Compound; Symmetry; System; Method; Average distance between the defect C atom and 3 neighboring Hf atoms [Å]
HfO2; Pca21; C on O's site next to a vacancy of O, charge -4, at a 3-fold site of O, C1 symmetry; HSE06 at r²SCAN's lattice; 2.076